Mg8Si7PoF48 [P-1]
functional: DFT (r2SCAN)
net spin moment: 0.0 μ_B/atom